First-principles data

At the RPBE at r²SCAN's lattice level, Pt on Si's site next to interstitial H in diamond cubic Si (Fd-3m) (charge -1, C1 but nearly Cs symmetry, local vibrational mode: the 2nd highest of 3, a bend or wag of H across its bond to Pt) (remark: the ground state's spin is unsure) shows a harmonic wavenumber (64-site cell, one k-point) of 601 cm-1. According to DFT-PBEsol, the band of the N-H stretch of weakly hydrogen-bonded NH bonded to two Si (one mode per cell) at the reacting site after the step N-H* + SiMe3(NMe2) → N-SiMe3* + HNMe2 on α-cristobalite SiO2(101) with 4.9 NH2 per nm² (1.6 nm² cell) (remark: such values missed their lab check in r2SCAN+rVV10; one of several forms of this termination; the product may have lower forms) has a harmonic wavenumber of 3199 cm-1.